Formula  Theory  Remark  Result  lab value
cubic LiBr(100) deposited on cubic NaCl(100)  r²SCAN+rVV10  -  work per unit area to separate the interface into two free surfaces 0.502 J/m²; minimum interfacial distance 2.60 Å; interfacial dipole energy 1.28 eV  -
trigonal HfS2(0001) deposited on rhombohedral Sb2Te2Se(0001)  r²SCAN+rVV10  -  work per unit area to separate the interface into two free surfaces 0.250 J/m²; minimum interfacial distance 3.57 Å; interfacial dipole energy 0.394 eV  -
cubic RbBr(110) deposited on triclinic Ca2V2O7(101), coincidence cell 2  r²SCAN+rVV10  -  work per unit area to separate the interface into two free surfaces 0.568 J/m²; minimum interfacial distance 2.69 Å; interfacial dipole energy 0.149 eV  -
cubic CaS(100) deposited on trigonal SrMg2Bi2(0001)  r²SCAN+rVV10  -  work per unit area to separate the interface into two free surfaces 0.802 J/m²; minimum interfacial distance 2.55 Å; interfacial dipole energy -1.01 eV  -
I4/mmm In(001) on Fm-3m MgS(100)  r²SCAN+rVV10  this method failed a lab check: work of separation  work per unit area to separate the interface into two free surfaces 0.413 J/m²  -
cubic Al(110) deposited on orthorhombic RuB2(100), coincidence cell 3  r²SCAN+rVV10  -  work per unit area to separate the interface into two free surfaces 2.60 J/m²; minimum interfacial distance 2.20 Å; work function of Al minus that of RuB2 -0.950 eV  -
Immm K2PtS2(011) on Pnma Nd2S3(100)  r²SCAN+rVV10  -  work per unit area to separate the interface into two free surfaces 0.366 J/m²; minimum interfacial distance 3.11 Å; interfacial dipole energy -1.87 eV  -
P63/mmc TaS2(0001) on Pm-3m MgAu(111)  r²SCAN+rVV10  -  work per unit area to separate the interface into two free surfaces 1.55 J/m²; minimum interfacial distance 2.35 Å; work function of TaS2 minus that of MgAu 2.61 eV  -
cubic CaS(100) deposited on cubic CdS(110)  r²SCAN+rVV10  -  work per unit area to separate the interface into two free surfaces 0.728 J/m²; minimum interfacial distance 2.69 Å; interfacial dipole energy -1.61 eV  -
cubic HfC(100) deposited on tetragonal NbRu(110), coincidence cell 2  r²SCAN+rVV10  -  work per unit area to separate the interface into two free surfaces 3.83 J/m²; minimum interfacial distance 2.10 Å; work function of HfC minus that of NbRu -0.220 eV  -
ZrSe3 bilayer  r²SCAN+rVV10  this method failed a lab check: work of separation  energy per unit area required to separate the layers 0.325 J/m²  -
P-3m1 Pd3P2S8(0001) on P63/mmc BN(0001)  r²SCAN+rVV10  -  work per unit area to separate the interface into two free surfaces 0.133 J/m²; minimum interfacial distance 3.14 Å; interfacial dipole energy 0.0828 eV  -
cubic La2Zr2O7(110) deposited on orthorhombic YAlO3(001)  r²SCAN+rVV10  -  work per unit area to separate the interface into two free surfaces 1.18 J/m²; minimum interfacial distance 1.90 Å; interfacial dipole energy -0.225 eV  -
Hf(0001)/SrHfO3(001) (orthorhombic perovskite type) interface  r²SCAN+rVV10  this method failed a lab check: a work of adhesion's change between two substrates  reversible work per unit area to separate the interface into two free surfaces 2.16 J/m²; metal–substrate work of adhesion Wa (not exceeding 2σ_metal) 2.16 J/m²; contact angle θ 90.0 degrees  -
orthorhombic P2O5(100) deposited on rhombohedral Al2O3(01-12)  r²SCAN+rVV10  -  work per unit area to separate the interface into two free surfaces 0.358 J/m²; minimum interfacial distance 1.92 Å; interfacial dipole energy -0.807 eV  -
cubic Ir(111) deposited on cubic Al(111)  r²SCAN+rVV10  -  work per unit area to separate the interface into two free surfaces 5.84 J/m²; minimum interfacial distance 2.53 Å; work function of Ir minus that of Al 1.44 eV  -
cubic ThSe(100) deposited on 6H SiC(10-10)  r²SCAN+rVV10  this method failed a lab check: work of separation  work per unit area to separate the interface into two free surfaces 3.00 J/m²  -
cubic MgO(100) deposited on tetragonal LaOF(100), coincidence cell 2  r²SCAN+rVV10  -  work per unit area to separate the interface into two free surfaces 0.820 J/m²; minimum interfacial distance 2.13 Å; interfacial dipole energy 0.923 eV  -
Ni(001)/ZrO2(210) (polar orthorhombic hafnia structure) interface  r²SCAN+rVV10  this method failed a lab check: a work of adhesion's change between two substrates  reversible work per unit area to separate the interface into two free surfaces 1.73 J/m²; metal–substrate work of adhesion Wa (not exceeding 2σ_metal) 1.73 J/m²; contact angle θ 114 degrees  Ni on ZrO2: work of adhesion 0.9 J/m² (liquid metal)
orthorhombic Ca2SiO4(100) deposited on rhombohedral TlErS2(0001)  r²SCAN+rVV10  -  work per unit area to separate the interface into two free surfaces 0.518 J/m²; minimum interfacial distance 2.57 Å; interfacial dipole energy -0.856 eV  -
cubic KF(100) deposited on monoclinic Sc2Si2O7(110)  r²SCAN+rVV10  -  work per unit area to separate the interface into two free surfaces 0.696 J/m²; minimum interfacial distance 2.07 Å; interfacial dipole energy -2.93 eV  -
monoclinic HfO2(111) deposited on hexagonal LaSeF(10-10)  r²SCAN+rVV10  -  work per unit area to separate the interface into two free surfaces 1.00 J/m²; minimum interfacial distance 2.02 Å; interfacial dipole energy 0.234 eV  -
Fm-3m BaF2(111) on P-3m1 CaI2(0001)  r²SCAN+rVV10  -  work per unit area to separate the interface into two free surfaces 0.259 J/m²; minimum interfacial distance 3.64 Å; interfacial dipole energy -0.00927 eV  -
rhombohedral RbPrSe2(10-14) deposited on TiO2(100) [P42/mnm]  r²SCAN+rVV10  -  work per unit area to separate the interface into two free surfaces 0.674 J/m²; minimum interfacial distance 2.44 Å; interfacial dipole energy -1.16 eV  -